DFT results

- ordered Ag₂In₀.₅Ga₀.₅ (C2/m, monoclinic), (2,2) superlattice: HSEsol calculated VBM–CBM gap 0.00 eV
- AlTi₂HfN (Cmcm, orthorhombic): vdW-DF3-opt2 calculated VBM–CBM gap 0.00 eV
- CuNi₂ (P3̄m1, trigonal): WC calculated VBM–CBM gap 0.00 eV
- ZrTiTe2 (P-6m2), 3 + 3 superlattice: DFT (PBEsol) calculated VBM–CBM gap 0.00 eV